Calculated properties

## TiRu₂Si (Fm-3m), (110)-oriented surface, 18.9 Å film
r2SCAN+SOC results
γ_surf: 2.7 J/m²

## Hf4AuC2S (P-6m2)
rev-vdW-DF2 results
DOS within ~0.4 eV of EF: 0.430 states/eV per atom